DFT results

oldhamite (CaS); GGA-PBE; harmonic mean of the directional hole effective masses 0.504 m₀
Rb2Ca2AsSb in #99; PBEsol+D3(BJ) (remark: doubtful); harmonic mean of the directional hole effective masses 1.031 m₀
27R-SiC in R3m; GGA-PBEsol; harmonic mean of the directional hole effective masses 0.623 m₀ [lab value: SiC (α, P63mc): hole mass = 1 m_e (weighted average)]
ZrSiC2 in #186, -2% biaxial strain parallel to (0001); GGA-PBEsol; harmonic mean of the directional hole effective masses 0.603 m₀; strain-induced change in total energy 11.53 meV/atom; average in-plane normal stress (+ tensile, − compressive) -7.170 GPa
Na2TaNbO6 in #146; GGA-PBE (remark: doubtful); harmonic mean of the directional hole effective masses 2.588 m₀
Al4PAs2Sb in #38; GGA-PBEsol; harmonic mean of the directional hole effective masses 0.230 m₀
Sc2InBN4 in #156; GGA-PBEsol; harmonic mean of the directional hole effective masses 0.557 m₀
TaNbO5 in #6, -2.25% [100] uniaxial strain; GLLB-SC (remark: doubtful); harmonic mean of the directional hole effective masses 2.612 m₀
InGa3Al2N6 in #156; GGA-PBEsol; harmonic mean of the directional hole effective masses 0.696 m₀
B6N5Sb in #155; GFN1-xTB (tight binding) (remark: doubtful: it relaxed to a cell whose proportions differ from the given one's by over 8%); harmonic mean of the directional hole effective masses 0.641 m₀
TiSiO4 in Cmmm, at 5 GPa; GGA-PBEsol; harmonic mean of the directional hole effective masses 1.701 m₀
Hf2Zr2SnS10 in #164, +1.5% biaxial strain parallel to (0001); GGA-PBEsol; harmonic mean of the directional hole effective masses 0.630 m₀
MgGeSn4O6 in #99, pressurized to 1.5 GPa; LDA; harmonic mean of the directional hole effective masses 1.377 m₀
Ga5AlP4As2 in P3m1, -0.8% uniaxial strain along [11-20]; GGA-PBE; harmonic mean of the directional hole effective masses 0.174 m₀; strain-induced change in total energy 0.522 meV/atom; σ (uniaxial, tension positive) -0.880 GPa
Pb2ZrSnO6 in #107; TPSS; harmonic mean of the directional hole effective masses 0.653 m₀
Ga2PCl in P-6m2; GGA-PBE; harmonic mean of the directional hole effective masses 1.013 m₀
Mg5Se2Te3 in #8; r2SCAN+D4 (remark: doubtful); harmonic mean of the directional hole effective masses 0.550 m₀
Sr3ZrHfTiO9 in #38, pressurized to 10 GPa; LDA; harmonic mean of the directional hole effective masses 1.312 m₀
InScO3 in #156; GGA-PBE (remark: doubtful); harmonic mean of the directional hole effective masses 1.086 m₀
SnSiO4 in #5, +1.5% [010] uniaxial strain; GGA-PBEsol (remark: doubtful); harmonic mean of the directional hole effective masses 6.830 m₀
Ga2AlN3 in Imm2; PW91; harmonic mean of the directional hole effective masses 0.476 m₀
GaAlS3 in R32; GGA-PBE; harmonic mean of the directional hole effective masses 0.624 m₀
BaPbSn2O6 in #123, +1% uniaxial deformation along [001], cell otherwise fixed; GGA-PBE (remark: doubtful); harmonic mean of the directional hole effective masses 1.486 m₀
tetragonal perovskite PbTiO3, (001) in-plane biaxial strain of +1.5%, no out-of-plane cell relaxation; revTPSS; harmonic mean of the directional hole effective masses 0.502 m₀
BaSrTi2O6 in #38, (010) in-plane biaxial strain of +1%, no out-of-plane cell relaxation; GGA-PBEsol; harmonic mean of the directional hole effective masses 1.203 m₀; strain-induced change in total energy 2.599 meV/atom; average in-plane normal stress (+ tensile, − compressive) 3.503 GPa
SrPbZr2O6 in #121, -3% biaxial strain parallel to (001); GGA-PBE (remark: doubtful); harmonic mean of the directional hole effective masses 1.114 m₀
MgCdZnO3 in P3m1, +1% biaxial strain in the (11-20) plane; GGA-PBEsol; harmonic mean of the directional hole effective masses 1.070 m₀; strain-induced change in total energy 1.673 meV/atom; average in-plane normal stress (+ tensile, − compressive) 2.693 GPa
Sc2BiAlO6 in #146, lattice parameters set to Sc2InAlO6 values; r²SCAN; harmonic mean of the directional hole effective masses 1.752 m₀
BaSrHf2O6 in #123, +1.6% biaxial strain parallel to (001); GGA-PBE (remark: doubtful); harmonic mean of the directional hole effective masses 1.293 m₀
Ga2AlP2As in #156, (0001) in-plane biaxial strain of -3.6%, no out-of-plane cell relaxation; GGA-PBE; harmonic mean of the directional hole effective masses 0.239 m₀; strain-induced change in total energy 35.54 meV/atom; average in-plane normal stress (+ tensile, − compressive) -7.867 GPa
BeCd3S2Se2 in #156, (11-20) in-plane biaxial strain of +1%, no out-of-plane cell relaxation; PW91; harmonic mean of the directional hole effective masses 0.368 m₀
LaPbAlTiO6 in #131, (001) in-plane biaxial strain of -3%, no out-of-plane cell relaxation; GGA-PBEsol; harmonic mean of the directional hole effective masses 0.716 m₀; strain-induced change in total energy 33.57 meV/atom; average in-plane normal stress (+ tensile, − compressive) -16.55 GPa